crystal; space group; method; formation energy referenced to the Ima2 phases of Ba2Lu2O5 and Ba2Y2O5 [meV/atom]
Ba4Y3LuO10; Cm; B3LYP+SOC; -3.063